Calculations on GeHfSiO<sub>6</sub> (space group P2) with rSCAN (remark: doubtful: it includes the strain energy of another functional's geometry) yield an energy of mixing ΔE<sub>mix</sub> (reference states: GeSi<sub>2</sub>O<sub>6</sub> and GeHf<sub>2</sub>O<sub>6</sub>, both in space group C222) of -1.627 meV atom⁻¹.